formula & space group & case & method & remark & result \\
\hline
model structure 2 for the SiO$_{2}$-on-Si(111) system & - & Si atom (bonded to 3 Si at 2.36 to 2.37 Å; 0.0 Å from the defect's centre; 0.6 Å into the Si from the interface) at a Si dangling bond (backed by three Si, a centre of the Pb family) (charge -1; 0.6 Å into the Si from the interface) in a stack & r²SCAN ΔSCF on HSE06 geometries & atoms' shifts narrowly missed their lab check; one small model of the interface; the frozen core made Si's shifts 12% too large in test molecules & silicon 2p core-electron binding energy relative to its average inside the Si with the defect absent -1.48 eV \\
a-Al$_{2}$O$_{3}$ on a-SiO$_{2}$ & - & Si atom (bonded to 4 O at 1.59 to 1.83 Å; 2.3 Å from the defect's centre; 2.2 Å into the amorphous SiO2 from the interface) at an O vacancy (charge +2; 3.1 Å into the amorphous SiO2 from the interface) in a stack & HSE06 ΔSCF & atoms' shifts narrowly missed their lab check; one small model of the interface; atoms move off their sites; the frozen core made Si's shifts 12% too large in test molecules; not converged with the cell's size & Si 2p binding energy shift with respect to the same atom without the defect 1.83 eV \\
SiO2 on diamond(111) & - & Si atom (bonded to 4 O at 1.60 to 1.61 Å; 1.3 Å into the amorphous SiO2 from the interface) in a stack & HSE06 ΔSCF & atoms' shifts narrowly missed their lab check; one small model of the interface; the frozen core made Si's shifts 12% too large in test molecules & E$_{B}$ − ⟨E$_{B}$⟩ for Si 2p (average taken inside the amorphous SiO$_{2}$) -1.64 eV \\
SiO$_{2}$/4H-SiC structure with polar interfaces & - & Si atom (bonded to 3 O at 1.58 to 1.59 Å and 1 F at 1.69 Å; bonded to the added F; 2.6 Å into the amorphous SiO2 from the interface at the Si face (0001) of 4H-SiC) at an O vacancy with added F (charge +1; 0.9 Å into the amorphous SiO2 from the interface at the Si face (0001) of 4H-SiC) in a stack & r²SCAN ΔSCF on HSE06 geometries & atoms' shifts narrowly missed their lab check; one small model of the interface; the frozen core made Si's shifts 12% too large in test molecules & Si 2p binding energy shift with respect to the same atom without the defect 1.80 eV \\
amorphous SiO2 on amorphous InGaZnO4 (model 2) & - & Si atom (bonded to 4 O at 1.58 to 1.72 Å; 2.9 Å from the defect's centre; 1.3 Å into the amorphous SiO2 from the interface) at an O vacancy (charge +2; 2.9 Å into the amorphous SiO2 from the interface) in a stack & r²SCAN ΔSCF on HSE06 geometries & atoms' shifts narrowly missed their lab check; one small model of the interface; includes a wider rearrangement of the stack; atoms move off their sites; the frozen core made Si's shifts 12% too large in test molecules; not converged with the cell's size & Si 2p BE shift (reference: mean peak position inside the amorphous SiO$_{2}$, defect absent) 1.18 eV \\
Si(001)–HfO$_{2}$ interface & - & Si atom (bonded to 1 O at 1.60 Å and 3 Si at 2.33 to 2.53 Å; bonded to the added O; 0.5 Å into the Si from the interface) at a Si dangling bond (backed by three Si) with added O (charge -1; 0.1 Å into the amorphous HfO2 from the interface) in a stack & HSE06 ΔSCF & atoms' shifts narrowly missed their lab check; one small model of the interface; the frozen core made Si's shifts 12% too large in test molecules & Si 2p binding energy shift with respect to the same atom without the defect 0.35 eV \\
HfO2/SiO2 on Si(001) & - & Si atom (bonded to 3 O at 1.62 to 1.69 Å and 1 Si at 2.38 Å; 1.3 Å from the defect's centre; 1.1 Å into the amorphous SiO2 from the SiO2/HfO2 interface nearest the channel's upper face) at an O vacancy (charge 0; 2.1 Å into the amorphous SiO2 from the SiO2/HfO2 interface nearest the channel's upper face) in a stack & HSE06 ΔSCF & atoms' shifts narrowly missed their lab check; one small model of the interface; the frozen core made Si's shifts 12% too large in test molecules & Si 2p binding energy shift with respect to the same atom without the defect -0.67 eV \\
HfO$_{2}$/SiO$_{2}$ on Si$_{0.75}$Ge$_{0.25}$(001) pseudomorphically strained to Si & - & Si atom (bonded to 2 Si at 2.35 to 2.37 Å, 1 Ge at 2.39 Å and 1 Sb at 2.56 Å; bonded to the added Sb; 1.8 Å into the Si0.75Ge0.25 from the Si0.75Ge0.25/SiO2 interface at the channel's upper face) at a Si dangling bond (backed by one Ge, one O and one Si) with Sb in place of the Si (charge 0; 0.3 Å into the Si0.75Ge0.25 from the Si0.75Ge0.25/SiO2 interface at the channel's upper face) in a stack & HSE06 ΔSCF & atoms' shifts narrowly missed their lab check; one small model of the interface; the alloy is an ordered stand-in; the frozen core made Si's shifts 12% too large in test molecules & Si 2p binding energy minus its average over interior sites of the Si$_{0.75}$Ge$_{0.25}$ without the defect -0.09 eV \\
Si$_{3}$N$_{4}$ on polar GaN surfaces & - & Si atom (bonded to 1 O at 1.64 Å and 3 N at 1.75 to 1.80 Å; bonded to the added O; 1.0 Å into the amorphous Si3N4 from the interface at the N face (000-1) of GaN) at a Si dangling bond (backed by three N) with added OH (charge 0; 1.4 Å into the amorphous Si3N4 from the interface at the N face (000-1) of GaN) in a stack & PBEsol ΔSCF on HSE06 geometries & atoms' shifts narrowly missed their lab check; one small model of the interface; the frozen core made Si's shifts 12% too large in test molecules & Si 2p binding energy shift with respect to the same atom without the defect 0.46 eV; Si 2p binding-energy shift excluding final-state screening, vs. the same atom with no defect 0.33 eV; Si 2p chemical shift due to final-state effects, relative to the same atom in the defect-free system 0.13 eV \\
SiO$_{2}$ over Si$_{3}$N$_{4}$ & - & Si atom (bonded to 3 N at 1.72 to 1.79 Å and 1 Si at 2.29 Å; bonded to the added Si; 6.2 Å into the amorphous Si3N4 from the interface) at interstitial Si (charge -2; 5.8 Å into the amorphous Si3N4 from the interface) in a stack & PBEsol ΔSCF on HSE06 geometries & atoms' shifts narrowly missed their lab check; one small model of the interface; includes a wider rearrangement of the stack; a bond of the stack has broken; the frozen core made Si's shifts 12% too large in test molecules & Si 2p BE shift (reference: mean peak position inside the amorphous Si$_{3}$N$_{4}$, defect absent) -1.55 eV; ΔE$_{init}$(Si 2p) relative to the mean binding energy inside defect-free a-Si$_{3}$N$_{4}$ -1.33 eV; total minus initial-state Si 2p BE shift, both measured from the mean line inside the amorphous Si$_{3}$N$_{4}$ with the defect absent -0.22 eV \\
amorphous ZrO2 on amorphous SiO2 & - & Si atom (bonded to 1 H at 1.44 Å and 3 O at 1.60 to 1.64 Å; bonded to the added H; 3.0 Å into the amorphous SiO2 from the interface) at interstitial H (charge -1; 2.5 Å into the amorphous SiO2 from the interface) in a stack & HSE06 ΔSCF & atoms' shifts narrowly missed their lab check; one small model of the interface; the frozen core made Si's shifts 12% too large in test molecules; not converged with the cell's size & Si 2p BE shift (reference: mean peak position inside the amorphous SiO$_{2}$, defect absent) -1.07 eV \\
SiO$_{2}$ on Si$_{0.75}$Ge$_{0.25}$(001) pseudomorphic to Si & - & Si atom (bonded to 3 Si at 2.32 to 2.36 Å and 1 Ge at 2.39 Å; 3.8 Å from the defect's centre; 7.8 Å into the Si0.75Ge0.25 from the interface) at a Ge vacancy (charge -1; spin moment 1 μB; 7.7 Å into the Si0.75Ge0.25 from the interface) in a stack & PBEsol ΔSCF on HSE06 geometries & atoms' shifts narrowly missed their lab check; one small model of the interface; the alloy is an ordered stand-in; the mean of any spin-split line; the frozen core made Si's shifts 12% too large in test molecules & Si 2p binding energy shift with respect to the same atom without the defect -0.49 eV \\
zincblende InP & F-43m & C$_\text{P}$–Si$_\text{In}$ center, charge 0, atom: Si with 1 C at 1.87 Å and 3 P at 2.35 Å, part of the defect & r²SCAN ΔSCF & such values missed their lab check; one k-point can split like atoms by about 0.3 eV; the frozen core may make Si's shifts 10 to 20% too large & Si 2p binding energy minus that of silicon substituting for indium in charge state +1 -0.42 eV; initial-state term of ΔE$_{B}$(Si 2p) (reference: Si on the In site, defect charge +1) -0.48 eV; final-state screening term in ΔE$_{B}$(Si 2p) relative to Si_In(q = +1) 0.06 eV \\
hexagonal La$_{2}$O$_{3}$ & P-3m1 & Si$_\text{La}$–Sr$_\text{La}$ center, charge -2, atom: Si with 3 O at 1.71 to 1.82 Å, part of the defect & HSE06 ΔSCF on r²SCAN geometries & such values missed their lab check; the frozen core may make Si's shifts 10 to 20% too large & Si 2p binding energy minus that of silicon substituting for lanthanum in charge state +1 -1.75 eV \\
SiO2 on the polar faces of GaN & - & Si atom (bonded to 2 O at 1.64 to 1.67 Å, 1 N at 1.79 Å and 1 Ga at 2.48 Å; 1.4 Å from the defect's centre; 1.1 Å into the amorphous SiO2 from the interface at the N face (000-1) of GaN) at an O vacancy (charge 0; 1.7 Å into the amorphous SiO2 from the interface at the N face (000-1) of GaN) in a stack & PBEsol ΔSCF on HSE06 geometries & atoms' shifts narrowly missed their lab check; one small model of the interface; the frozen core made Si's shifts 12% too large in test molecules & Si 2p binding energy shift with respect to the same atom without the defect -0.18 eV; Si 2p binding-energy shift excluding final-state screening, vs. the same atom with no defect 0.38 eV; Si 2p chemical shift due to final-state effects, relative to the same atom in the defect-free system -0.56 eV \\
bixbyite Y$_{2}$O$_{3}$ & - & Ge$_\text{Y}$–Si$_\text{Y}$ center, charge +2, on the Y site with 6 O at 2.25 to 2.33 Å, atom: Si with 4 O at 1.66 to 1.69 Å, part of the defect & HSE06 ΔSCF on r²SCAN geometries & such values missed their lab check; the frozen core may make Si's shifts 10 to 20% too large & Si 2p binding energy minus that of silicon substituting for yttrium in charge state +1 0.03 eV \\